Simulation summary

With ωB97M-V//PBE0-D3(BJ), we obtain for the gas-phase reaction Zr(CH3O)(MeCp)2(CH3) → Zr(cyclo[C(CH2)CHCHCHCH])(MeCp)(CH3) + CH3OH (remark: not checked against measurements) a 298 K enthalpy of reaction of 228.4 kJ mol⁻¹.

Calculations on trigonal silica (#152) (α-quartz structure, uniaxial strain perpendicular to the (10-10) plane, in-plane lattice parameters fixed) with PBEsol yield a true stress at 15% elongation of 20.5 GPa, a true stress at 18% elongation of 26.1 GPa, a true stress at 19.5% elongation of 28.8 GPa, a true stress at 21% elongation of 31.5 GPa, a true stress at 24% elongation of 36.3 GPa and a true stress at 27% elongation of 40.6 GPa.

With r2SCAN, we obtain for an In atom (with a share of the trapped electrons; neighbours O at 2.13, 2.14, 2.15, 2.24 and 2.49 Å; nearest metal Ga at 2.92 Å; 2.0 Å from the defect) at an O vacancy (charge 0; the missing O was bonded to 2 In and 2 Ga; nearest metals In at 2.0 Å, In at 2.0 Å, Ga at 2.1 Å, Ga at 2.5 Å and Ga at 3.1 Å) in amorphous In-Ga oxide (In:Ga = 1:5) (remark: a learned potential made the glass) a s-electron gain inside the atomic sphere vs. the same atom with no defect of 0.08.

Calculations on the F_O defect in amorphous InGaZnO4 with a low mass density of 4.75 g cm⁻³ (mean value over the sites) with r2SCAN (remark: a learned potential made the glass; not checked against measurements; some of its traps are shallow in r2SCAN, and may ionise in a larger cell) yield a transition level ε(+1/-1) measured down from the CBM of -0.50 eV.

Calculations on the reaction CH3N(CH)NH2* → CH3NCH* + NH2* on Co(0001) with rev-vdW-DF2 yield a length of the breaking N-N bond at the TS of 1.87 Å, an absolute value of the transition-state imaginary frequency, frozen slab of 450 cm^-1, a net atomic Bader charges summed over the adsorbate in the transition state of -0.54 e and an E_ZPE(TS) − E_ZPE(IS) of -0.09 eV.

Calculations on the loss of I⁻ from SnBr2I on gas-phase electron attachment to leave neutral SnBr2 with r²SCAN-D4//ωB97X-D3(BJ) (remark: not checked against measurements) yield a 0 K thermochemical threshold energy of -1.97 eV.

Calculations on the aqueous cleavage of the Si-O bond of SiH(OSiH3)2-OSiH3 (a cluster model of hydrogen silsesquioxane) by acid hydrolysis with H3O⁺ (3 extra explicit H2O, [etchant] = 1 M, associative alternative to the lowest pathway found) with ωB97M-V/C-PCM//B3LYP-D4 (remark: this method missed its lab check; probably too high, as the hydronium must stay beside the bond) yield a largest free energy barrier at 25 °C measured from the reactants or any preceding minimum of 91.8 kJ mol⁻¹.

With PBE0-D3(BJ)//ωB97X-D3(BJ), we obtain for the gas-phase dissociative ionization e⁻ + GeCl2(NHMe2) → GeCl(NHMe2)⁺ + Cl + 2 e⁻ (remark: not checked against measurements) a 0 K thermochemical threshold energy of 10.23 eV.

With LC-ωPBE-D3(BJ)/SMD//B3LYP-D4, we obtain for the aqueous cleavage of the Ge-F bond of [GeF5-F]²⁻ by water (3 further explicit waters, in pure water, dissociative path) (remark: this method missed its lab check; the change with temperature is unreliable; continuum solvation is poor at so high a charge) a log10 of the Eyring rate constant per bond (s⁻¹) in pure water at 80 °C of -2.5 and a log10 of the Eyring rate constant per bond (s⁻¹) in pure water at 160 °C of -1.0.

Calculations on an O atom (bonded to 1 In, 2 Ga and 1 Zn; 3.14 Å from the defect) at an O vacancy holding two H (charge +2; as one H on metal and a hydroxyl; the missing O was bonded to 2 In and 1 Zn; nearest metals In at 1.9 Å, Zn at 2.3 Å, In at 2.6 Å, Ga at 2.9 Å and Ga at 3.3 Å) in amorphous oxide with a metal composition of In:Ga:Zn = 3:2:1 with HSE06 on r²SCAN geometries (remark: such values missed their lab check; a learned potential made the glass) yield a C_Q(¹⁷O) of -2.81 MHz.

Calculations on an O atom (of a hydroxyl; neighbours Ga at 1.91 Å (which has 4 O), Zn at 1.92 Å (4 O); H at 0.988 Å; 0.99 Å from the defect) at interstitial H (charge +1; as a hydroxyl; nearest metals Zn at 2.2 Å, Ga at 2.5 Å, Ga at 2.8 Å, Zn at 2.8 Å and In at 3.0 Å) in amorphous In-Ga-Zn oxide (In:Ga:Zn = 3:1:2) (1 eV broadening, energy scale calibrated to ZnO's measured peak) with r²SCAN with half a core hole (remark: not checked against measurements; a learned potential made the glass) yield a σ_peak (O K-edge absorption, 1st of 2 peaks) of 1.56 Mb and an O K-edge absorption cross section at the 2nd of 2 peaks of 0.63 Mb.

With r²SCAN+rVV10, we obtain for a surface Mo atom (bonded to 10 Mo, and to 2 F of the adsorbate; 0.1 Å above the adsorbate-free surface's top heavy atom) beside reacted hexafluorobutadiene (split into C4F4 (on Mo) and 2 × F (on Mo)) on clean Mo(110) surface (0.89 nm⁻² coverage) (remark: other products may be lower) a min. Mo-Mo bond distance of 2.66 Å, a length of the longest molybdenum–molybdenum bond of 3.17 Å, a shortest Mo(surface)–F(adsorbate) bond length of 2.12 Å and a longest Mo–F(ads) bond length of 2.27 Å.